DFT results

[r²SCAN+rVV10 with HSE06 band edges] WTeSe on Bi2Se3 (remark: unreliable, as it has next to no gap; this method failed a lab check: barrier for holes): hole barrier from the lower sheet into the upper = -0.843 eV